We ran DFT-PBE on Ru₂IrCuAl₄ (space group No. 47) and found that its electronic density of states near the Fermi level (within about 0.4 eV) is 0.293 states/eV per atom.
We ran DFT-PBEsol on VRu₂Fe (space group No. 225) and found that its electronic density of states near the Fermi level (within about 0.4 eV) is 0.960 states/eV per atom and its largest on-site spin moment is 2.888 μ_B.
When N substituting for C (site 2 of 4) in Ta5Nb2C7 (space group C2/m) (7.14% N) is calculated with revTPSS, the electronic density of states near the Fermi level (within about 0.4 eV) is 0.326 states/eV per atom.
When As(Ge) (site 2 of 4) in ordered Sn₀.₁₂₅Si₀.₃₇₅Ge₀.₅ (space group No. 156) (1 in every 16 substituted) is calculated with DFT (r2SCAN), the electronic density of states near the Fermi level (within about 0.4 eV) is 0.121 states/eV per atom.